{"formula": "HfLa₃", "sg": "I4/mmm, tetragonal", "xc": "r2SCAN", "remark": "metallic, and in good metals electrons carry most of the heat", "bulk/shear modulus ratio": 1.71, "longitudinal sound velocity [km/s]": 2.89, "v_t [km/s]": 1.66, "Debye-averaged speed of sound [km/s]": 1.84, "characteristic Debye temperature Θ [K]": 173, "minimum lattice thermal conductivity [W/(m·K)]": 0.34}
{"formula": "SrSO₃", "sg": "P2₁/m, monoclinic", "xc": "r2SCAN", "average volume per atom [A^3/atom]": 14.1}
{"formula": "Sn₂Ca₆Ge", "sg": "P6̄2m, hexagonal", "xc": "r2SCAN", "average volume per atom [A^3/atom]": 30.8}
{"formula": "Sn₄Au₃PdSr₂", "sg": "P4̄m2, tetragonal", "xc": "r2SCAN", "E_f [eV/atom]": -0.62}
{"formula": "Al₂AuPdSr", "sg": "P4/nmm, tetragonal", "xc": "r2SCAN", "magnitude of C_Q(Pd) [MHz]": 8.58, "highest zero-field quadrupole resonance frequency of the Pd nuclei [MHz]": 2.58}
{"formula": "Zn₂TaMg", "sg": "P4/mmm, tetragonal", "xc": "r2SCAN", "bulk resistivity times mean free path along the axis where the product is largest [×10⁻¹⁶ Ω m²]": 27.7}
{"formula": "MgXe₂", "sg": "P4/nmm, tetragonal", "xc": "r²SCAN+rVV10", "PDOS(E_F) of xenon 5p orbitals per eV per atom of Xe": 0.001}
{"formula": "Rh₂MgBiO₆", "sg": "R3, rhombohedral", "xc": "r2SCAN", "magnetic moment [μ_B/atom]": 0.06}
{"formula": "RuFe₂Mn", "sg": "I4/mmm, tetragonal", "xc": "r2SCAN", "ħω_p [eV]": 4.44, "r.m.s. Fermi speed [×10⁵ m/s]": 3.40, "ρ·λ [×10⁻¹⁶ Ω m²]": 9.39, "lowest plasma frequency ω_p [eV]": 4.24, "highest plasma frequency ω_p in any direction [eV]": 4.54, "resistivity × MFP along the best axis [×10⁻¹⁶ Ω m²]": 8.70}
{"formula": "Rh₄MoZr₅", "sg": "P4/mmm, tetragonal", "xc": "r2SCAN", "theoretical energy gap [eV]": 0.00}
{"formula": "Ag₂Ca₄N", "sg": "I4₁/amd, tetragonal", "xc": "r2SCAN", "stiffness matrix element C11 [GPa]": 89.2, "stiffness matrix element C12 [GPa]": 27.2, "stiffness matrix element C13 [GPa]": 28.8, "stiffness matrix element C33 [GPa]": 63.7, "stiffness matrix element C44 [GPa]": 16.3, "stiffness matrix element C66 [GPa]": 18.9}
{"formula": "Al₂ZnSr", "sg": "Cmcm, orthorhombic", "xc": "r2SCAN", "remark": "metallic, and in good metals electrons carry most of the heat", "bulk/shear modulus ratio": 1.49, "longitudinal sound velocity [km/s]": 4.93, "v_t [km/s]": 2.94, "Debye-averaged speed of sound [km/s]": 3.25, "characteristic Debye temperature Θ [K]": 342, "minimum lattice thermal conductivity [W/(m·K)]": 0.75}
{"formula": "KGdS₂O₈", "sg": "P1̄, triclinic", "xc": "r2SCAN", "valence band effective density of states N_v at 300 K [cm^-3]": 7.1e+20, "splitting between the top valence band and the next same-spin band [eV]": 0.02, "ΔE to VB top of opposite spin [eV]": 0.00}
{"formula": "FeNpC₂", "sg": "Amm2, orthorhombic", "xc": "r2SCAN", "Np spin moment magnitude (with SOC) [μB]": 3.03, "Fe spin moment magnitude (with SOC) [μB]": 1.58}
{"formula": "CuAcKO₃", "sg": "C2/m, monoclinic", "xc": "r2SCAN", "splitting between the top valence band and the next same-spin band [eV]": 0.00}
{"formula": "BaAu12Ga6", "sg": "R-3m", "xc": "r2SCAN", "Re(ε) at 633 nm": -17, "imaginary part of the dielectric constant at a wavelength of 633 nm": 16}
{"formula": "IrCr", "sg": "Pmma, orthorhombic", "xc": "r2SCAN", "theoretical energy gap [eV]": 0.00}
{"formula": "SnSrSe₂", "sg": "Pmn2₁, orthorhombic", "xc": "r²SCAN+rVV10", "energy offset between the first and second valence bands [eV]": 0.10}
{"formula": "ordered Hg₀.₇₅Zn₀.₂₅Se", "sg": "I4̄2m, tetragonal", "xc": "r²SCAN+rVV10", "Zn–Se nearest-neighbor distance [Å]": 2.45, "Hg–Se nearest-neighbor distance [Å]": 2.66}
{"formula": "In₂PdBa", "sg": "Cmcm, orthorhombic", "xc": "r2SCAN", "wavelength of the dip in R(λ) [nm]": 400, "dip reflectivity R_dip [%]": 47}
{"formula": "NbK₃Te₄", "sg": "I4̄3m, cubic", "xc": "r²SCAN+rVV10", "mean K Bader volume [Å^3]": 23.4, "mean Nb Bader volume [Å^3]": 18.2, "mean Te Bader volume [Å^3]": 53.4}
{"formula": "Al₂CdSe₂S₂", "sg": "C2, monoclinic", "xc": "r2SCAN", "m_e* at 13° from c [m₀]": 0.23, "effective electron mass at 13° to the a* axis [m₀]": 0.24, "electron effective mass along [010] [m₀]": 0.34}
{"formula": "C₁₀H₁₁CoNO₈", "sg": "P2₁, monoclinic", "xc": "r²SCAN+rVV10", "H–O nearest-neighbor distance [Å]": 0.97, "N–H nearest-neighbor distance [Å]": 1.02, "H–C nearest-neighbor distance [Å]": 1.08, "C–O nearest-neighbor distance [Å]": 1.24, "distance between nearest carbon atoms [Å]": 1.39, "Co–O nearest-neighbor distance [Å]": 1.99}
{"formula": "Mg5Au3", "sg": "I4/mcm", "xc": "r2SCAN", "E_f [eV/atom]": -0.54}